Calculations on Mo$_{2}$WSe$_{6}$ (Cm) (external pressure of 0.5 GPa) with HSE06+D3 yield a calculated energy gap of 1.47 eV.

With DFT (PBEsol), we obtain for Ca$_{2}$RhNiZn (Imm2) (external pressure of 9 GPa) a calculated energy gap of 0.00 eV.